Formula & Case & Method & Shortest interfacial O-Ir bond, adsorbate O to substrate Ir [angstrom] & Largest change in carbon-oxygen bond length on adsorption [angstrom] & Largest change in silicon-oxygen bond length on adsorption [angstrom] & Largest change in carbon-hydrogen bond length on adsorption [angstrom] \\
\hline
Si(OEt)4 adsorbed on bare Ir(111) & associative (non-dissociative) adsorption at 0.98 nm⁻² & r2SCAN+rVV10 & 2.40 & 0.035 & 0.029 & 0.015 \\